{"formula": "tetragonal AlP", "sg": "I-4m2", "case": "point defect Pb_Al, -2% (001) epitaxial strain, dopant fraction 1/16", "xc": "DFT (PBEsol)", "remark": "doubtful: the moment doesn't fit the electron count, so bands are partly filled on this k-mesh", "net spin moment of the cell [μB]": 0.778, "largest spin moment on one atom [μB]": 0.083}
{"formula": "monoclinic Sc2O3", "case": "point defect V_Sc× (site 3 of 3), 45-atom simulation cell", "xc": "DFT (PBE)", "remark": "doubtful: the moment doesn't fit the electron count, so bands are partly filled on this k-mesh", "net spin moment of the cell [μB]": 2.899, "largest spin moment on one atom [μB]": 0.426}